Computed values

[r2SCAN+rVV10] ScBe2CN (P3m1): net magnetic moment μ = 0.0 μB/atom
[PBE] Ni2TaTe2 (Pnma, #62): net magnetic moment μ = 0.0 μB/atom
[r2SCAN] AgNi2O4 (P2/m, #10) (remark: the magnetic order is undecided): net magnetic moment μ = 0.1 μB/atom
[r2SCAN+U+rVV10] Na7Fe2O2Cl9 (Immm, #71): net magnetic moment μ = 0.0 μB/atom